compound, symmetry, case, theory, remark, result
AgPd2AuSn2, P3m1, -, MACE-MPA-0 (machine-learned potential), -, elastic constant C11 126.2 GPa; elastic constant C12 97.18 GPa; elastic constant C13 73.05 GPa; elastic constant C33 112.5 GPa; elastic constant C44 9.77 GPa
rock-salt lead selenide, -, "biaxial ε_∥ = +2%, (001) plane", revTPSS, -, "energy relative to the unstrained cell 9.528 meV/atom; mean in-plane stress, positive in tension 2.497 GPa"
In6AlP5As2, "R3m, no. 160", "biaxial ε_∥ = +1.5%, (0001) plane", GFN1-xTB (tight binding), -, volume 26.4 Å³/atom
cadmium tin oxide (CdSnO2), "P4mm, no. 99", at the lattice parameters of CaSnO2, rev-vdW-DF2, -, mean distance to the nearest neighbour 2.224 Å; mean distance from the Cd site to its 4 nearest neighbours 2.234 Å
In4Al2P3Sb3, "Cm, no. 8", -, DFT (PBEsol), -, density 4.830 g/cm³; mean distance to the nearest neighbour 2.563 Å; lattice constant a 18.65 Å; lattice constant b 4.309 Å; lattice constant c 8.538 Å; β of the conventional cell 103.2 °
zirconium platinum sulfide (ZrPtS4), "P2/m, no. 10", "biaxial ε_∥ = +0.75%, (100) plane", r2SCAN+D3(BJ), -, calculated smallest direct gap 1.140 eV
GeBi3SbSe7, "P3m1, no. 156", -, rVV10, without LO-TO splitting, highest zone-center phonon frequency 184 cm-1
platinum nickel germanide (PtNi3Ge4), "Pm, no. 6", "(100) in-plane biaxial strain of +2.25%, no out-of-plane cell relaxation", optB86b-vdW, -, density of states within about 0.2 eV of the Fermi level 0.358 states/eV per atom
barium strontium titanium oxide (Ba2SrTi3O9), "Cm, no. 8", -, rigid-ion Morse (force field), doubtful, lowest optical phonon at the zone centre (negative if imaginary) 119.7 cm⁻¹
HfSiO4, Cmmm, -, DFT (PBEsol), doubtful, lowest optical phonon at the zone centre (negative if imaginary) 141.8 cm⁻¹
tin bismuth bromide (SnBiBr), "P3m1, no. 156", -, rVV10, -, bulk modulus 30 GPa
RuCu2 intermetallic, "Fm-3m, no. 225", -, DFT (PBE), doubtful, density of states within about 0.2 eV of the Fermi level 0.618 states/eV per atom; spin polarisation near the Fermi level -44.24 %